Simulation summary

G₀W₀@r2SCAN predicts that Sr₆HoSc(BO₃)₆ in R3̄, no. 148 (remark: 4f levels left out) has a smallest vertical quasi-particle gap at the G₀W₀ level with an r²SCAN reference of 8.12 eV and an energy difference between the lowest direct and fundamental quasiparticle gaps (G₀W₀, r²SCAN starting point) of 0.05 eV.
r2SCAN+rVV10 predicts that Li2IrSi3 in P63/mmc has a mass per unit volume of 5.73 g/cm^3, an E_compound − E_competing phases of -23 meV per atom, a cohesive energy per atom of 4.71 eV per atom and a D(EF) of 0.24 per eV per atom.
r2SCAN+rVV10 predicts that Hg2CdZnSe4 in I-4 has a magnetic moment per atom of 0.0 μB per atom.
Boltzmann equation in r2SCAN+U gives MgVO₂ in R3̄m, no. 166 (temperature: 300) (remark: without scattering by spins) a r2SCAN+U direction-averaged lattice thermal conductivity κL at 300 K of 30.9 W/mK, a lattice thermal conductivity along the least conductive direction at 300 K (BTE, r2SCAN+U) of 29.99 W/mK and a lattice thermal conductivity anisotropy κ_max/κ_min at 300 K (r2SCAN+U, BTE) of 1.09.
r2SCAN+U predicts that delafossite CuInO2 in R-3m has a B0 of 139 GPa.
r2SCAN+DMFT at 600 K with J = 0.3 eV and a fixed double counting predicts that L12 FeNi3 in Pm-3m (j: 0.3, double counting: fixed, bands: r2scan, kelvin: 600) (remark: with mostly assumed scattering) has a κel (DMFT, PM phase, T = 600 K) of 44.0 W/mK.
r2SCANh gives Rb₃Hf₃Ge₃TaO₁₆ in R3m, no. 160 a calculated minimum direct energy gap of 5.35 eV and a mass per unit volume of 4.44 g/cm^3.
r2SCAN predicts that Ta₃B₃N in Cmcm, no. 63 has a B0 of 325 GPa.
rev-vdW-DF2 gives In4Ta4MoSe10 in R3m a magnetic moment per atom of 0.0 μB per atom.
r2SCAN+U predicts that GaVO₄ in C2/m, no. 12 has a static dielectric constant ε0 of 36.
r2SCAN+rVV10 predicts that Zn₂AuInSn₂Te₈ in P4̄, no. 81 has a magnetic moment per atom of 0.0 μB per atom.
r2SCANh predicts that Mg₂Ti₃O₈ in P31c, no. 159 has a static dielectric constant ε0 of 30.